Na6CaI8 (space group Fm-3m)
functional: r2SCAN+rVV10
Na phonon band center: 131 cm-1
Ca phonon band center: 163 cm-1
I phonon band center: 65 cm-1